First-principles data

## Cd₃S₂Te₄Zn₃ [No. 8], +1.5% biaxial strain in (001), no Poisson relaxation
PET-OMAD-S (machine-learned potential) results
remark: without LO-TO splitting
ω_max(Γ): 265 cm^-1

## Mo₄TaW [No. 65]
PBEsol results
remark: without LO-TO splitting
ω_max(Γ): 278 cm^-1

## NiV [No. 11], uniaxial strain ∥ [010]: +1.6%
r2SCAN results
remark: without LO-TO splitting
ω_max(Γ): 291 cm^-1

## Ca₂HgTe₄Zn [No. 160]
HSE06 results
remark: without LO-TO splitting
ω_max(Γ): 229 cm^-1

## HgCdSe2 [Cm]
PBEsol results
remark: without LO-TO splitting
ω_max(Γ): 185 cm^-1

## SnSeTe [P-3m1]
rVV10 results
remark: without LO-TO splitting
ω_max(Γ): 150 cm^-1

## AgGaMg₂Se₄ [No. 121]
PBEsol results
remark: without LO-TO splitting
ω_max(Γ): 281 cm^-1

## Mg₆NbPb₃Zr₂ [No. 12]
r2SCAN results
remark: without LO-TO splitting
ω_max(Γ): 283 cm^-1

## AcClS [No. 216], +1% biaxial strain in (111), no Poisson relaxation
r2SCAN results
remark: without LO-TO splitting
ω_max(Γ): 215 cm^-1

## H₆INa [No. 166]
PBEsol results
remark: without LO-TO splitting
ω_max(Γ): 1584 cm^-1

## Hf₄Si₄TaW₃ [No. 121], biaxially strained by -1.5% in the (001) plane
MACE-MPA-0 (machine-learned potential) results
remark: without LO-TO splitting
ω_max(Γ): 354 cm^-1

## AcNaTe₂ [No. 194]
PBEsol results
remark: without LO-TO splitting
ω_max(Γ): 151 cm^-1